DFT results

rev-vdW-DF2 run on bare Cu2O(111), ordered monolayer of the amine C8H19N (R-NH2 → RNH2*, R = octyl), 4.84 molecules per nm², 3 per cell (remark: this kind of calculation missed its lab check; such changes were mostly too negative; a non-stoichiometric surface may be more stable; not every molecule is bonded to the surface; includes a rearrangement of the surface) finished: surface-dipole contribution to the work function change on coating (vacuum-level step, no band bending) = -2.55 eV